Calculated properties

compound  space group  case  theory  remark  E_surf [J/m2]  observed
Mn  P63/mmc  (0001) surface, 5.9 Å film  PBEsol  -  3.20  -
tetragonal NiMo2(1 0 1) surface  I4/mcm, No. 140  7.4 Å film  MACE-MPA-0 (machine-learned potential)  -  2.50  -
TiV4Cr  C2/m  (010) surface, 4.1 Å film  r2SCAN+rVV10  -  2.73  -
LuH2O2Cl  P21/m  (010) surface, 3.5 Å film  r²SCAN  -  0.38  -
Ta5Ru  C2/m  (110) surface, 9.2 Å film  PBEsol  -  3.14  -
BaNCOI  Pnma  (001) surface, 5.9 Å film  r²SCAN  -  0.26  -
hexagonal GaIn2Mg3Ca3(10-10) surface  P-62m, No. 189  6.9 Å film  HSE06  doubtful: it includes the strain energy of another functional's geometry  0.86  -
rhombohedral ZnSc3N(10-10) surface  R-3c, No. 167  5.3 Å film  r²SCAN  -  1.80  -
tetragonal Co3Si(1 0 0) surface  I4/mmm, No. 139  3.5 Å film  PBEsol+SOC  -  2.75  -
LaRhPF  P4/nmm  (101) surface, 10.7 Å film  HSE06  doubtful: it includes the strain energy of another functional's geometry  1.00  -
monoclinic Al3CoTi4(0 1 0) surface  Cm, No. 8  4.5 Å film  PBEsol  -  1.94  -
FeAsTe  P21/c  (100) surface, 11.2 Å film  SevenNet-l3i5 (machine-learned potential)  -  0.60  -
hexagonal InNb4B2P(11-20) surface  P-6m2, No. 187  8.2 Å film  SG4  doubtful: it includes the strain energy of another functional's geometry  2.97  -
tetragonal Al5CoRu4(1 1 0) surface  P4/mmm, No. 123  4.2 Å film  PET-OMat-S (machine-learned potential)  -  2.19  -
rhombohedral Al2In3P4Sb(11-20) surface  R3m, No. 160  4.1 Å film  PBEsol  -  0.56  -
V3Ru4Zn  R-3m  (11-20) surface, 4.2 Å film  WC  doubtful: it includes the strain energy of another functional's geometry  2.78  -
hcp Sn  P63/mmc  (11-20) surface, 11.8 Å film  HSE06  doubtful: it includes the strain energy of another functional's geometry  0.40  Sn (I41/amd): mean surface energy 0.685 J/m² (at the melting point)
Ti4CuGaN2  P-6m2  (11-20) surface, 7.4 Å film  r²SCAN  -  2.14  -
monoclinic TiZrMgO5(1 0 0) surface  C2/m, No. 12  10.0 Å film  PBEsol  -  1.33  -
rhombohedral NiPtFe2(11-20) surface  R-3m, No. 166  3.9 Å film  MACE-MPA-0 (machine-learned potential)  -  1.99  -
monoclinic AlGa2Fe6(1 0 0) surface  C2/m, No. 12  3.9 Å film  r2SCAN+rVV10  doubtful: it includes the strain energy of another functional's geometry  2.17  -
orthorhombic AlCoTi(0 0 1) surface  Cmcm, No. 63  4.0 Å film  SevenNet-0 (machine-learned potential)  -  1.91  -
trigonal Zn6CuZr2(0001) surface  P-3m1, No. 164  11.0 Å film  PBEsol  -  1.40  -
hexagonal Zr2Ge(10-10) surface  P-62m, No. 189  12.8 Å film  PET-OMAD-S (machine-learned potential)  -  1.82  -
cubic Zn2PtCo(1 1 0) surface  Fm-3m, No. 225  10.4 Å film  HSE06  doubtful: it includes the strain energy of another functional's geometry  -0.42  -
trigonal Mo3CrC2N2(11-20) surface  P3m1, No. 156  7.0 Å film  LDA  doubtful: it includes the strain energy of another functional's geometry  3.53  -
rhombohedral Ti4C(10-11) surface  R-3m, No. 166  7.7 Å film  PET-OMat-S (machine-learned potential)  -  1.86  -
L21 InAu2Th(1 1 0) surface  -  10.0 Å film  r²SCAN  -  1.05  -
PdAl2  Fm-3m  (110) surface, 14.6 Å film  PET-OMat-S (machine-learned potential)  -  1.13  -
rhombohedral Cu3Ag5(11-20) surface  R3m, No. 160  7.0 Å film  r2SCAN+SOC  doubtful: it includes the strain energy of another functional's geometry  1.11  -
V3Cr2Ru  P4/mmm  (101) surface, 11.0 Å film  HSE06  doubtful: it includes the strain energy of another functional's geometry  3.47  -
orthorhombic Ga3PtSr(1 0 0) surface  Cmcm, No. 63  6.3 Å film  MACE-MPA-0 (machine-learned potential)  -  0.90  -